{"compound": "dangling bond on a Ga atom back-bonded to two As and one O, near the interface between Al₂O₃ and GaAs(001) terminated by Ga", "system": "0.8 Å into the GaAs from interface 1, the upper cation-terminated (001) face of GaAs against Al2O3, total charge 0, reaction: among the atoms of Ga-H + HF, a step that breaks Ga-H, Al-O, Al-O, O-Al and F-H and forms Ga-O, O-Al, O-Al, Al-F, Al-F, Al-O, Al-O and H-H", "method": "HSE06", "remark": "one path at one site in one model; a more direct path may be much lower; a doubtful saddle; no saddle lies above both ends; not checked against measurements", "saddle-point energy measured from the neutral passivated site and a gas-phase HF molecule at infinite separation [eV]": 0.94}